Simulation summary

[PBE0-1/3] Cs1 K1 Mg1 S4 Sn1 (I222): mixing enthalpy with respect to I-42m Cs2MgSnS4 and I-42m K2MgSnS4 = 9.783 meV atom⁻¹